DFT results

With PET-MAD-S 1.6 (machine-learned potential), we obtain for the (100) surface of Cd₂S₅Zn₃ (C2) (17.6-Å-thick slab) a surface energy of 0.9 J/m2.

Calculations on the (001) surface of FeV₁₁ (Immm) (12.4-Å-thick slab) with HSE06 (remark: doubtful: it includes the strain energy of another functional's geometry) yield a surface energy of 2.8 J/m2.

Calculations on the (11-20) surface of Pd2NiAu (R-3m) (4.1 Å film) with EAM (force field) yield a surface energy of 1.6 J/m2.

Calculations on the (100) surface of TiV₅ (Cmmm) (10.8-Å-thick slab) with r2SCAN yield a surface energy of 2.5 J/m2.

With SevenNet-l3i5 (machine-learned potential), we obtain for the (010) surface of CaHfLa₂O₆ (P2₁/c) (6.0-Å-thick slab) a surface energy of 0.9 J/m2.

Calculations on the (010) surface of TaNbN (P21/m) (6.2 Å film) with PBEsol yield a surface energy of 3.0 J/m2.

Calculations on the (100) surface of H₂O₅V₂ (C2/m) (11.9-Å-thick slab) with r²SCAN+D3(BJ) yield a surface energy of 0.7 J/m2.

With PET-OMAD-S (machine-learned potential), we obtain for the (101) surface of Hf₂Sn (I4/mcm) (12.9-Å-thick slab) a surface energy of 1.6 J/m2.

Calculations on the (110) surface of NbRu₃Ti₂ (P4/mmm) (8.7-Å-thick slab) with r²SCAN+SOC (remark: doubtful: it includes the strain energy of another functional's geometry) yield a surface energy of 2.5 J/m2.

Calculations on the (101) surface of AuNb₈ (I4/mmm) (9.5-Å-thick slab) with PBEsol yield a surface energy of 2.6 J/m2.

As measured, InAs (F-43m) has a surface energy of 0.43 J/m² (single crystal, (110) face, indentation). With WC, we obtain for the (001) surface of indium arsenide (P4₂/mnm) (8.6-Å-thick slab) (remark: doubtful: it includes the strain energy of another functional's geometry) a surface energy of 0.5 J/m2.

With HSE06, we obtain for the (010) surface of ytterbium(II) bromide (Pnnm) (10.1-Å-thick slab) a surface energy of 0.2 J/m2.

With HSEsol, we obtain for the (100) surface of MgMnP (P4/nmm) (3.7-Å-thick slab) (remark: doubtful: it includes the strain energy of another functional's geometry) a surface energy of 0.9 J/m2.

With vdW-DF3-opt2, we obtain for the (100) surface of AlCu₂InS₂Se₂ (C2) (13.8-Å-thick slab) (remark: doubtful: it includes the strain energy of another functional's geometry) a surface energy of 0.9 J/m2.

With r2SCAN, we obtain for the (100) surface of GeHfMo (Pnma) (10.4-Å-thick slab) a surface energy of 2.9 J/m2.

With MACE-MPA-0 (machine-learned potential), we obtain for the (11-20) surface of Y4N3 (R-3m) (3.5 Å film) a surface energy of 0.9 J/m2.

Calculations on the (010) surface of Mo₃Nb₂Ta (Amm2) (6.4-Å-thick slab) with PET-OMAD-S (machine-learned potential) yield a surface energy of 3.2 J/m2.

Calculations on the (100) surface of NpIr2Si2 (P4/nmm) (4.1 Å film) with PBEsol (remark: not the ground state) yield a surface energy of 1.9 J/m2.

Calculations on the (001) surface of FePt₂ (I4₁/amd) (23.0-Å-thick slab) with MEAM (force field) yield a surface energy of 2.7 J/m2.

Calculations on the (010) surface of GaAlS2Se (Cm) (9.3 Å film) with HISS (remark: doubtful: it includes the strain energy of another functional's geometry) yield a surface energy of 0.5 J/m2.

With r²SCAN+D3(BJ)-ATM, we obtain for the (010) surface of N₆OP₄ (Pnnm) (3.4-Å-thick slab) a surface energy of 1.5 J/m2.

With PET-OMAD-S (machine-learned potential), we obtain for the (112̄0) surface of BeSeTe₂Zn₂ (P3m1) (8.2-Å-thick slab) a surface energy of 0.3 J/m2.

Calculations on the (100) surface of GaHfV (P4/nmm) (7.4-Å-thick slab) with r2SCAN yield a surface energy of 2.4 J/m2.

With PET-MAD-S 1.6 (machine-learned potential), we obtain for the (100) surface of CuFrO (Cmcm) (9.1-Å-thick slab) a surface energy of 0.3 J/m2.

With r²SCAN+D3(BJ)-ATM+SOC, we obtain for the (010) surface of Cd₃S₃Te₂Zn₂ (Cm) (8.3-Å-thick slab) (remark: doubtful: it includes the strain energy of another functional's geometry) a surface energy of 0.4 J/m2.

Calculations on the (112̄0) surface of Au₄In₂Sb (R3̄m) (7.2-Å-thick slab) with r2SCAN yield a surface energy of 0.5 J/m2.

Calculations on the (100) surface of Ti5WZn2 (I4/mmm) (6.8 Å film) with BEEF-vdW (remark: doubtful: it includes the strain energy of another functional's geometry) yield a surface energy of 2.0 J/m2.

With HSE12s, we obtain for the (100) surface of Co₂NiPt (I4/mmm) (3.6-Å-thick slab) (remark: doubtful: it includes the strain energy of another functional's geometry) a surface energy of 1.4 J/m2.

With r2SCAN, we obtain for the (001) surface of AgAsPbS₃ (P2₁/c) (10.9-Å-thick slab) a surface energy of 0.3 J/m2.

With LDA, we obtain for the (112̄0) surface of CdHg₃Se₂Te₂ (R3m) (6.7-Å-thick slab) (remark: doubtful: it includes the strain energy of another functional's geometry) a surface energy of 0.3 J/m2.

Calculations on the (110) surface of LaRh₄Sc₅ (P4/mmm) (9.1-Å-thick slab) with rMS-RPBEl (remark: doubtful: it includes the strain energy of another functional's geometry) yield a surface energy of 1.4 J/m2.

With TM, we obtain for the (110) surface of L21 AlHfNi₂ (6.4-Å-thick slab) (remark: doubtful: it includes the strain energy of another functional's geometry) a surface energy of 2.2 J/m2.